First-principles data

formula	space group	method	avg. spin mag. moment per Fe (own + induced) [μB]
AlFeS₇Y₃	P6₃	r²SCAN	3.88
lepidocrocite (FeHO₂)	Cmc2₁	r²SCAN+U+rVV10	5